| crystal | space group | system | method | remark | result |
|---|---|---|---|---|---|
| rhombohedral Ca3Ta3WN8 | R-3m, no. 166 | - | DFT-HSE06 | - | average DOS within approximately ±0.4 eV of the Fermi level 0.302 states/eV per atom |
| AgCuAl3 | I4mm | (110) surface, 7.9 Å film | r2SCAN+D4 | - | surface energy σ 1.38 J/m^2 |
| rhombohedral K5F4Cl | R-3m, no. 166 | neutral vacant K site (site 2 of 3), 40-atom cell | DFT (LDA) | doubtful: the moment doesn't fit the electron count, so bands are partly filled on this k-mesh | cell spin magnetic moment 0.779 μ_B; largest single-site spin moment (m_max) 0.169 μ_B |
| hexagonal CaRh6Ge3Sb | P-6m2, no. 187 | In-on-Ge substitution, 1 in 9 | DFT-r2SCAN | - | lattice parameter along the a axis 7.339 Å; c 3.860 Å; avg. dopant–NN distance (6 neighbors) 2.661 Å; relative change in volume per atom 1.478 % |
| Sr5MgIn4 | P4/mmm | (110) surface, 11.4 Å film | SCAN+rVV10 | doubtful | average DOS within approximately ±0.2 eV of the Fermi level 0.651 states/eV per atom |
| trigonal Pt8Ag | P-31m, no. 162 | (0001) surface plane, 20.4 Å film | MS1 | doubtful: it includes the strain energy of another functional's geometry | surface energy σ 1.71 J/m^2 |
| Tl4C2Se5S | P1 | - | mBEEF | doubtful: it includes the strain energy of another functional's geometry | mixing energy relative to Tl2CS3 and Tl2CSe3 in the C2/c structure -2.193 meV per atom |
| rhombohedral AgCu8Se6 | R-3, no. 148 | - | r2SCAN+SOC | - | average DOS within approximately ±0.4 eV of the Fermi level 0.544 states/eV per atom |
| cubic KBaHgSb | F-43m, no. 216 | (110) surface plane, 14.4 Å film | N12-SX | - | theoretical electronic band gap 1.05 eV |
| monoclinic MgZrTiO5 | Cm, no. 8 | neutral vacant Ti site (site 2 of 2), 48-atom cell, from the pure elements | SevenNet-l3i5+D3(BJ) (machine-learned potential) | - | formation energy E_f 12.04 eV |
| monoclinic InAlPSb | Cc, no. 9 | - | DD-r2SCANH | - | theoretical max. energy gap near EF 1.823 eV; theoretical HOMO-LUMO gap 1.823 eV |
| LaRh2P2 | P4/nmm | neutral Rh vacancy (5-fold site), 40-atom cell, from the pure elements | DFT-HSE06 | doubtful: it includes the strain energy of another functional's geometry | formation energy E_f 2.90 eV |
| ZnSiN2 | R3m | neutral Si interstitial, 28-atom cell, from the pure elements | r2SCAN+D3(BJ) | doubtful: a label or description may not fit the structure that was computed | formation energy E_f 3.44 eV |
| SnGe3O8 | C2 | In substituting for Ge (site 2 of 2), 1 in 6 | DFT-HSE06 | - | theoretical max. energy gap near EF 3.463 eV; theoretical HOMO-LUMO gap 0.287 eV; cell spin magnetic moment 1 μ_B; largest single-site spin moment (m_max) 0.274 μ_B |
| monoclinic Rb2NbBr2I4 | C2/m, no. 12 | Te-on-I substitution (3-fold site), 1 in 16 | DFT-r2SCAN | - | average DOS within approximately ±0.4 eV of the Fermi level 0.643 states/eV per atom |
| Cu2InBS4 | I-4 | As substituting for S, 1 in 20 | PBEsol+D3(BJ) | doubtful: the moment doesn't fit the electron count, so bands are partly filled on this k-mesh | cell spin magnetic moment 0.859 μ_B; largest single-site spin moment (m_max) 0.115 μ_B |
| tetragonal Sc4NiCu3 | P4/mmm, no. 123 | (110) surface plane, 6.7 Å film | PET-OMat-S (machine-learned potential) | - | surface energy σ 1.19 J/m^2 |
| triclinic CaGe2O5 | - | - | DFT-r2SCAN | - | onset energy of strong light absorption (abs. coeff. 10/μm) 5.035 eV; reflectance at 589 nm 9.763 %; RI at 589 nm 1.909; k at 589 nm 0.000; RI at 193 nm 2.176; k at 193 nm 0.377 |
| trigonal dimagnesium silicate | P-3m1, no. 164 | Co-on-Mg substitution (site 2 of 2), 1 in 12 | DFT-r2SCAN | - | cell spin magnetic moment 3 μ_B; largest single-site spin moment (m_max) 2.618 μ_B |
| Hf5SSe9 | Cm | - | PET-MAD-S 1.6+D3(BJ) (machine-learned potential) | - | shear modulus (VRH average) 23.98 GPa; modulus of elasticity (Hill average) 58.80 GPa; νH 0.226 |
| hexagonal WRh3 | P63/mmc, no. 194 | Sn-on-W substitution, 1 in 6 | DFT-r2SCAN | - | average DOS within approximately ±0.4 eV of the Fermi level 0.681 states/eV per atom |
| tetragonal Zr3Ag5 | P4/mmm, no. 123 | (110) surface plane, 7.1 Å film | DFT-PBEsol | - | average DOS within approximately ±0.2 eV of the Fermi level 0.792 states/eV per atom |
| TiAu2 | I4/mmm | Lu substituting for Au, 1 in 18 | OFR2 | - | average DOS within approximately ±0.4 eV of the Fermi level 0.643 states/eV per atom; spin polarization around the Fermi energy 40.72 %; cell spin magnetic moment 7.74 μ_B; largest single-site spin moment (m_max) 0.863 μ_B |
| Al2PAs | R-3m | (11-20) surface, 7.2 Å film | DFT-HSE06 | - | E_vac − E_VBM 5.04 eV |